Cs2Li4BiAs in Pmm2 / r2SCAN+rVV10 / ΔHf: -0.66 eV/atom
SrP2O6 in C2/c / DFT (r2SCAN) / ΔHf: -2.71 eV/atom; vs experimental value: SrP2O6 (phase not stated): formation enthalpy = -587.5 kcal/mol (derived from vapour pressure data, Knudsen effusion)